First-principles data

With sX-LDA, we obtain for CuSnSb in F-43m a volume of 22.8 Å³ per atom.
Calculations on TlRbK2Cl4 in P2/m with AM05 yield a volume of 33.7 Å³ per atom.